Simulation summary

LAK on r²SCAN geometries run on β-Ga₂O₃ (space group C2/m) doped with 3.2×10²¹ cm⁻³ Y (8.33% substitution on the Ga sublattice), ordered array of neutral impurities, 6 nearest-neighbor O, pure host's r2SCAN lattice, spin-orbit coupling neglected (remark: the same calculation in HSE06 missed its lab check) finished: computed doping-induced band gap change between the host-like band edges = 0.332 eV
TASK on r²SCAN geometries run on F-43m GaAs containing 6.9×10²⁰ cm⁻³ of B_Ga defects (3.12% of Ga sites), periodic dopants in charge state q = 0, undoped lattice parameters from r2SCAN, w/o SOC (remark: the same calculation in HSE06 missed its lab check) finished: computed doping-induced band gap change between the host-like band edges = -0.156 eV
HSE06 on r²SCAN geometries run on In-substituted GaN (P63mc, Ga-site dopant fraction 6.25%, dopant concentration 2.7×10²¹ cm⁻³), periodic dopants in charge state q = 0, undoped lattice parameters from r2SCAN, w/o SOC (remark: this method missed its lab check) finished: computed doping-induced band gap change between the host-like band edges = -0.141 eV
TASK on r²SCAN geometries run on InGaZnO4 (R3m) with Lu on 6.25% of the Ga sites (7.7×10²⁰ cm⁻³), crystal with Ga and Zn in separate layers, periodic array of neutral dopants, at the undoped r2SCAN lattice, no spin-orbit coupling (remark: the same calculation in HSE06 missed its lab check) finished: computed doping-induced band gap change between the host-like band edges = 0.060 eV
TASK on r²SCAN geometries run on Si3Ge (P-4m2) with Ga on 0.521% of the Si sites (1.9×10²⁰ cm⁻³), ordered alloy, periodic array of neutral dopants, site beside 2 Si and 2 Ge, at the undoped r2SCAN lattice, site symmetry mm2, no spin-orbit coupling (remark: the same calculation in HSE06 missed its lab check; another form is close in energy, and other methods may prefer it) finished: computed doping-induced band gap change between the host-like band edges = -0.034 eV
DFT (r2SCAN) run on F-43m SiGe containing 7.3×10²⁰ cm⁻³ of Be_Ge defects (3.12% of Ge sites), ordered-alloy model without spin-orbit coupling, periodic arrangement of neutral dopant atoms, undoped bulk r2SCAN cell dimensions (remark: the same calculation in HSE06 missed its lab check) finished: computed doping-induced band gap change between the host-like band edges = -0.083 eV
HSE06 on r²SCAN geometries run on AlSb (F-43m) with Te on 6.25% of the Sb sites (1.1×10²¹ cm⁻³), periodic array of neutral dopants, at the undoped r2SCAN+rVV10 lattice, no spin-orbit coupling (remark: this method missed its lab check) finished: computed doping-induced band gap change between the host-like band edges = -0.008 eV
r²SCAN on r²SCAN+rVV10 geometries run on γ-InSe in space group R3m with Cl on 6.25% of its Se sites, N(Cl) = 1.1×10²¹ cm⁻³, bulk layered structure, periodic neutral dopants, site beside 3 In in the upper half of the layer (along z), host r2SCAN+rVV10 lattice, SOC off (remark: the same calculation in HSE06 missed its lab check) finished: computed doping-induced band gap change between the host-like band edges = -0.119 eV